When K2LiRuF6 [I4/mmm] is calculated with r²SCAN, the distance between the nearest ruthenium and fluorine atoms is 1.98 Å, the distance between the nearest lithium and fluorine atoms is 2.02 Å and the distance between the nearest potassium and fluorine atoms is 2.83 Å.